La2Ag3Zn4Ga (P-4m2); r²SCAN; unscreened plasma energy of free electrons: 3.96 eV; least unscreened plasma energy over polarisations: 2.47 eV; lowest plasmon: 11.62 eV; plasmonic quality −ε1/ε2 at 633 nm: 0.64; sunlight absorbed by an opaque piece: 32 %; daylight through a 10 nm film: 32 %